Computed values

Crystal & Space group & Case & Method & Remark & Result & measured \\
\hline
Zn2PbPSb & P4mm & external pressure of 3 GPa & GGA-PBE & - & DOS within ~0.2 eV of EF 0.409 states/eV per atom & - \\
MoCrCN & P-6m2 & external pressure of 2 GPa & GGA-PBEsol & - & DOS within ~0.2 eV of EF 0.369 states/eV per atom & - \\
tetragonal Mo2B & I4/mcm & - & revTPSS & - & DOS within ~0.2 eV of EF 0.703 states/eV per atom & - \\
Nb2AsP & Imm2 & +4.5% shear strain between [010] and [100] & rSCAN & doubtful & DOS within ~0.2 eV of EF 0.155 states/eV per atom; average vF 3.203 10⁵ m/s & - \\
Ag4CuNiSn2 & Pm & -3.6% biaxial strain in the (010) plane & GGA-PBE & - & DOS within ~0.2 eV of EF 0.383 states/eV per atom & - \\
sudburyite (PdSb) & P6_3/mmc & - & LDA & - & DOS within ~0.2 eV of EF 0.429 states/eV per atom; average vF 8.210 10⁵ m/s & - \\
NbZrBa2O6 & P4/mmm & - & GGA-PBEsol & - & DOS within ~0.2 eV of EF 0.217 states/eV per atom & - \\
Cs2AuMnCl6 & P-3m1 & - & r²SCAN & - & DOS within ~0.2 eV of EF 0.446 states/eV per atom; spin polarization near the Fermi level 98.27 %; maximum site-projected spin moment 4.351 μB & - \\
Al2AgCo & P4/mmm & (001)-plane biaxial strain: -3% & WC & - & DOS within ~0.2 eV of EF 0.380 states/eV per atom; spin polarization near the Fermi level 25.74 %; maximum site-projected spin moment 0.399 μB & - \\
Pt2SSe2Te & Pm & -3.6% biaxial strain in the (100) plane & PBE+D3(BJ) & - & DOS within ~0.2 eV of EF 0.247 states/eV per atom; E(ε) − E(0) 30.83 meV atom⁻¹; mean biaxial stress (tension positive) -6.536 GPa & - \\
TiNb2TaC4 & P2/m & - & optB86b-vdW & - & DOS within ~0.2 eV of EF 0.356 states/eV per atom & - \\
Sc2YN3 & P-3m1 & (10-10)-plane biaxial strain: -1% & GGA-PBEsol & - & DOS within ~0.2 eV of EF 0.031 states/eV per atom; E(ε) − E(0) 3.545 meV atom⁻¹; mean biaxial stress (tension positive) -4.533 GPa & - \\
NiPd5Ge3 & Amm2 & -2.4% (001) biaxial strain, out-of-plane dimension fixed & TPSS & - & DOS within ~0.2 eV of EF 0.224 states/eV per atom; E(ε) − E(0) 21.15 meV atom⁻¹; mean biaxial stress (tension positive) -10.38 GPa & - \\
NiHfGe2Si2 & F222 & external pressure of 4.5 GPa & GGA-PBE & - & DOS within ~0.2 eV of EF 0.552 states/eV per atom & - \\
Ti2NbVN4 & C2/m & +3.6% biaxial strain in the (001) plane & GGA-PBEsol & - & DOS within ~0.2 eV of EF 0.490 states/eV per atom; E(ε) − E(0) 43.74 meV atom⁻¹; mean biaxial stress (tension positive) 19.71 GPa & - \\
Ru & Fm-3m & - & GGA-PBE & - & DOS within ~0.2 eV of EF 1.110 states/eV per atom; average vF 6.660 10⁵ m/s; VRH shear modulus G 189.5 GPa; E_Hill 472.8 GPa; elastic stiffness c11 479.8 GPa; elastic stiffness c12 228.1 GPa & Ru (hcp, P63/mmc): shear modulus = 173 GPa (298 K, annealed), Young's modulus = 414 GPa (293 K, static) \\
RhTe2 & Pnnm & uniaxially strained by +1% along [010] & GGA-PBEsol & doubtful: the average over energy may be far from the value at the Fermi level itself, and can even change the other way & DOS within ~0.2 eV of EF 0.737 states/eV per atom & - \\
InAuSr4N2 & Amm2 & - & GGA-PBEsol & - & DOS within ~0.2 eV of EF 0.277 states/eV per atom & - \\
GaTh & Pm-3m & - & GGA-PBEsol & - & DOS within ~0.2 eV of EF 1.267 states/eV per atom; average vF 4.416 10⁵ m/s; energy per atom referenced to the Pnma structure 172.4 meV atom⁻¹ & - \\
MgSiAs2 & R-3m & - & GGA-PBEsol & - & DOS within ~0.2 eV of EF 0.410 states/eV per atom; average vF 6.436 10⁵ m/s & - \\
GaBa2SbO6 & P4/mmm & - & GGA-PBE & doubtful & DOS within ~0.2 eV of EF 0.021 states/eV per atom & - \\
AlIn4N2As3 & R3m & - & r2SCAN+D3(BJ) & - & DOS within ~0.2 eV of EF 0.132 states/eV per atom & - \\
Sn4SiGe5 & Imm2 & - & LDA & - & DOS within ~0.2 eV of EF 0.055 states/eV per atom & - \\
Co5Pd3 & P-6m2 & +0.5% uniaxial strain along [0001] & GGA-PBE & - & DOS within ~0.2 eV of EF 1.086 states/eV per atom; spin polarization near the Fermi level -57.32 %; maximum site-projected spin moment 1.855 μB; E(ε) − E(0) 0.253 meV atom⁻¹; stress along the uniaxial loading direction (positive for tension) 1.289 GPa & - \\